First-principles data

| crystal | space group | method | formation energy from the elements [eV per atom] |
|---|---|---|---|
| monoclinic Ca2Sc3Se6 | C2/m | MACE-MPA-0 (machine-learned potential) | -1.83 |